Simulation summary

Task: estimate the r²SCAN result for Al at a substitutional site in carbon (space group #227) (charge +1, 2 unpaired electrons) (remark: rough, as its spin state depends on the k-points; sensitive to a small gap between the defect's levels).
Answer: on-site force constant of Al (softest direction) 29.9 eV/Å², on-site force constant of Al (intermediate direction) 29.9 eV/Å² and on-site force constant of Al (stiffest direction) 42.1 eV/Å²

Task: estimate the r2SCAN ΔSCF result for a metal with a share of the trapped electrons at an O vacancy holding one H (charge -1; with two electrons trapped on metals) in amorphous 2:1:1 indium-gallium-zinc oxide (remark: not checked against measurements; a learned potential made the glass; without the cell's charged background, about 0.2 eV higher per unit of positive charge; some sites may ionize in a larger cell; some sites aren't minima in HSE06; some sites include a lasting rearrangement of the glass; most sites are probably less stable than at charge +1).
Answer: core-level Ga 2p binding-energy shift (relative to its element's mean in the defect-free film, mean over 7 sites where that is Ga) -0.53 eV, core-level Ga 2p binding-energy shift (relative to its element's mean in the defect-free film, lowest of 7 sites where that is Ga) -1.08 eV and core-level Ga 2p binding-energy shift (relative to its element's mean in the defect-free film, highest of 7 sites where that is Ga) 0.02 eV